First-principles data

formula, symmetry, case, functional, remark, result
Ba2LaNbO6, "C2/m, No. 12", -, DFT-PBEsol, doubtful, direction-averaged hole mass mh (harmonic mean) 1.436 m₀
Pb2HfTiO6, "R3m, No. 160", -, DFT-PBE, -, "calculated direct gap Eg,dir 2.760 eV"
cubic cesium tin bromide, "Pm-3m, No. 221", -, vdW-DF-cx, -, V/N 40 Å^3/atom
VNbO5, "Pm, No. 6", -0.8% biaxial strain in the (001) plane, DFT-PBEsol, -, maximum first-shell Nb–neighbour separation r_max 2.099 Å; out-of-plane strain normal to (001) 0.174 %
CsSnI2Br perovskite, P4/mmm, -, r2SCAN+D3(BJ), -, heat of formation -1.4 eV per atom
InBNSb, "P3m1, No. 156", +2.4% biaxial strain in the (0001) plane, r2SCAN+SOC, -, density of states N(E) averaged over approximately EF ± 0.2 eV 0.116 states/eV per atom
α-Ga4GeO8, -, -1% biaxial strain in the (010) plane, GFN1-xTB (tight binding), -, E_strain 1.412 meV/atom; average of the two in-plane principal stresses (tension taken as positive) -1.952 GPa
BST50, "Imm2, No. 44", -, DFT-PBEsol, -, CBM effective mass 0.73 m₀